A neutral Hf vacancy defect (3-fold site) in eta-Hf3N2 (R-3m, rhombohedral) (supercell size: 35 atoms) was studied in r2SCAN, where its D(E) averaged from about 0.4 eV below to about 0.4 eV above EF equals 0.400 states/eV per atom.

Within WC, a substitutional Zn impurity at the Ga site in AuGaO2 (P63/mmc, hexagonal) (12.5% Zn doping) is found to have a D(E) averaged from about 0.4 eV below to about 0.4 eV above EF of 0.155 states/eV per atom.

A neutral Li interstitial in Sn2Si4C5Ge (Pm) (24-atom cell) was studied in LDA, where its D(E) averaged from about 0.4 eV below to about 0.4 eV above EF equals 0.113 states/eV per atom.

A substitutional Ni impurity at the Pd site in C15 CaPd2 (Fd-3m, cubic) (substituted fraction x = 1/16) was studied in PBE, where its D(E) averaged from about 0.4 eV below to about 0.4 eV above EF equals 0.550 states/eV per atom.

Within rVV10, TaMo3S8 (P-6m2, hexagonal) is found to have a D(E) averaged from about 0.4 eV below to about 0.4 eV above EF of 0.185 states/eV per atom.

Neutral H at an interstitial site in TaW2N3 (P-6m2, hexagonal) (supercell size: 24 atoms) was studied in PBE, where its D(E) averaged from about 0.4 eV below to about 0.4 eV above EF equals 0.458 states/eV per atom.

Nb substituting for Ti in TiMoN2 (P-6m2) (25% Nb) was studied in r2SCAN, where its D(E) averaged from about 0.4 eV below to about 0.4 eV above EF equals 0.232 states/eV per atom.

Within PBEsol, a neutral Al vacancy in fluorite-type Al2Cu (Fm-3m) (24-atom cell) is found to have a D(E) averaged from about 0.4 eV below to about 0.4 eV above EF of 0.331 states/eV per atom.

Mn substituting for Cu (next to 2 Al, 4 Co and 8 Cu) in CoCu2Al (P4mm) (1 in 16) was studied in r2SCAN, where its D(E) averaged from about 0.4 eV below to about 0.4 eV above EF equals 0.499 states/eV per atom, its spin polarization P close to the Fermi level equals -30.00 %, its net spin magnetization integrated over the cell equals 10.86 μB and its maximum atom-resolved spin moment equals 3.547 μB.

Within AM05, a neutral B interstitial in RuO2 (P42/mnm) (24-atom cell) is found to have a D(E) averaged from about 0.4 eV below to about 0.4 eV above EF of 0.527 states/eV per atom.

A substitutional Hf impurity at the Ti site (site 1 of 2) in Ti2IrPtSi4 (Pm, monoclinic) (25% Hf-doped, at a (100) biaxial strain of +1.5% (ordered structure's axes)) was studied in PBE, where its D(E) averaged from about 0.4 eV below to about 0.4 eV above EF equals 0.438 states/eV per atom.

ordered IrPdGe0.75Si1.25 (Pm, monoclinic) was studied in r2SCAN, where its D(E) averaged from about 0.4 eV below to about 0.4 eV above EF equals 0.234 states/eV per atom.

Within PBEsol, a neutral Ti interstitial in δ′-dititanium nitride (supercell size: 30 atoms) is found to have a D(E) averaged from about 0.4 eV below to about 0.4 eV above EF of 0.552 states/eV per atom.

Within PBEsol, Li4Au2GaP (Cm, monoclinic) is found to have a D(E) averaged from about 0.4 eV below to about 0.4 eV above EF of 0.226 states/eV per atom.

Neutral antisite Co on the Pt sublattice (next to 2 Co, 2 Pt and 6 Si) in CoPt2NiSi4 (Pm, monoclinic) (supercell size: 32 atoms) was studied in r2SCAN, where its D(E) averaged from about 0.4 eV below to about 0.4 eV above EF equals 0.258 states/eV per atom.

Within PBE, a neutral B vacancy in Ni23B6 (Fm-3m) (29-atom cell) (remark: doubtful) is found to have a D(E) averaged from about 0.4 eV below to about 0.4 eV above EF of 1.187 states/eV per atom, a spin polarization P close to the Fermi level of -24.10 % and a net spin magnetization integrated over the cell of 3.748 μB.

Within PBE+D3(BJ), a neutral C vacancy defect in Sn2CGe (P-4m2, tetragonal) (supercell size: 32 atoms) is found to have a D(E) averaged from about 0.4 eV below to about 0.4 eV above EF of 0.301 states/eV per atom.

Within rev-vdW-DF2, TaW3S7Se (P3m1, trigonal) is found to have a D(E) averaged from about 0.4 eV below to about 0.4 eV above EF of 0.189 states/eV per atom.

A substitutional As impurity at the S site (next to 3 Mo) in TiMoS2Se2 (P3m1, trigonal) (12.5% As doping) was studied in LDA, where its D(E) averaged from about 0.4 eV below to about 0.4 eV above EF equals 0.425 states/eV per atom.

Within rVV10, a substitutional In impurity at the Cu site in Sn3CuO4 (P4mm, tetragonal) (substituted fraction x = 1/4) is found to have a D(E) averaged from about 0.4 eV below to about 0.4 eV above EF of 0.186 states/eV per atom.

Within PBE, BiVSe4 (P-6m2, hexagonal) is found to have a D(E) averaged from about 0.4 eV below to about 0.4 eV above EF of 0.620 states/eV per atom, a spin polarization P close to the Fermi level of -5.23 % and a maximum atom-resolved spin moment of 1.046 μB.

Cu substituting for Ru (site 1 of 3) in Ru3Ir5 (Amm2) (8.33% Cu) was studied in optB88-vdW, where its D(E) averaged from about 0.4 eV below to about 0.4 eV above EF equals 1.013 states/eV per atom.

P substituting for As in InGa2AsSb2 (P3m1) (1 in 4) was studied in r2SCAN, where its D(E) averaged from about 0.4 eV below to about 0.4 eV above EF equals 0.071 states/eV per atom.

InSn3 (I4/mmm) was studied in PBE, where its D(E) averaged from about 0.4 eV below to about 0.4 eV above EF equals 0.490 states/eV per atom and its highest zone-center phonon frequency of the computed cell equals 103.2 1/cm.

Neutral H at an interstitial site in Co3NiSi8 (Cmmm, orthorhombic) (supercell size: 24 atoms) was studied in RPBE, where its D(E) averaged from about 0.4 eV below to about 0.4 eV above EF equals 0.211 states/eV per atom.

A neutral Al-on-Sb antisite (site 1 of 2) in AuAlSb4O12 (P2/m) (36-atom cell) was studied in PBEsol, where its D(E) averaged from about 0.4 eV below to about 0.4 eV above EF equals 0.135 states/eV per atom.

Within PBE, a substitutional Pb impurity at the Ge site in MoGeSi (I4mm, tetragonal) (substituted fraction x = 1/9) is found to have a D(E) averaged from about 0.4 eV below to about 0.4 eV above EF of 0.208 states/eV per atom.

A neutral Ti vacancy (site 6 of 7) in HfTi7Si8 (Pm) (32-atom cell) was studied in r2SCAN, where its D(E) averaged from about 0.4 eV below to about 0.4 eV above EF equals 0.434 states/eV per atom.

LiCa2Tl (Fm-3m, cubic) was studied in PBEsol, where its D(E) averaged from about 0.4 eV below to about 0.4 eV above EF equals 0.538 states/eV per atom.

TaVNbN3 (P3, trigonal) was studied in TPSS, where its D(E) averaged from about 0.4 eV below to about 0.4 eV above EF equals 0.221 states/eV per atom and its mixing energy relative to Ta2NbN3 and V2NbN3 in the P-62m structure equals 13.03 meV per atom.

Neutral antisite Se on the Mo sublattice in NbMoSe2S2 (P3m1, trigonal) (supercell size: 24 atoms) was studied in GFN1-xTB (tight binding), where its D(E) averaged from about 0.4 eV below to about 0.4 eV above EF equals 0.691 states/eV per atom.

In4ScAlAs2N4 (P3m1) was studied in PBE+rVV10L, where its D(E) averaged from about 0.4 eV below to about 0.4 eV above EF equals 0.239 states/eV per atom.